DFT (r2SCAN) gives Sc diffusion via vacancies in Ta2AlC [P6_3/mmc, hexagonal] (Sc substituting for Al together with an Al vacancy as the initial state, whose lowest-energy solute-vacancy complex places Sc on an Ta site) a Sc magnetic moment at the saddle point of 0 μB, a relaxation volume ΔV_rel at the transition state of 7.1 Å^3, a nearest scandium-tantalum distance at the transition state of 2.67 Å and a nearest scandium-aluminum distance at the transition state of 2.68 Å.